DFT results

When the Y2IrIn (110) surface (P4/mmm, no. 123) (9.7 Å film) is calculated with r2SCAN, the calculated electronic band gap is 0.00 eV. When TaMo2S6 (Cm, no. 8) is calculated with HISS, the calculated electronic band gap is 0.00 eV. We ran HSE06 on Ag_{Na} (5-fold site) in Na2MnP2O7 (disodium manganese diphosphate) (P-1, no. 2) (1 in 8) and found that its unit cell dimension a is 5.365 angstrom, its unit-cell parameter b is 6.648 angstrom, its unit cell dimension c is 9.463 angstrom, its doped-site bond distance d_avg, averaged over the 5 nearest neighbours is 2.519 angstrom and its ΔV_atom/V_atom is 0.447 %. When Cd_{Mg} in MgPtPdAu (Pmmm, no. 47) (1 in 8) is calculated with SOGGA11, the DOS within ~0.4 eV of EF is 0.598 states/eV per atom. We ran SCAN on CdAg11Al20 (I-4m2, no. 119) and found that its DOS within ~0.4 eV of EF is 0.360 states/eV per atom. When Cs2Te3 (Cmc21, no. 36) is calculated with r2SCAN, the unit cell dimension a is 8.710 angstrom, the unit-cell parameter b is 12.34 angstrom, the unit cell dimension c is 8.753 angstrom, the density ρ is 4.577 g/cc, the average distance from each atom to its closest neighbor is 3.222 angstrom and the minimum atomic pair distance r_min is 2.797 angstrom. We ran HSE06+D3 on orthorhombic silicon diarsenide (Pbam, no. 55) and found that its calculated electronic band gap is 1.63 eV. We ran HISS on the Fe2Pt2Pd5 (010) surface (C2/m, no. 12) (3.8 Å film) (remark: doubtful: the cells may be in different spin or electronic states, so their differences needn't come from the stated change) and found that its DOS within ~0.2 eV of EF is 0.304 states/eV per atom and its DOS spin polarization near EF is -8.67 %.